Simulation summary

Q: What does r²SCAN give for Na3Si3N5 [No. 2]?
A: The calculated band gap Eg is 3.50 eV.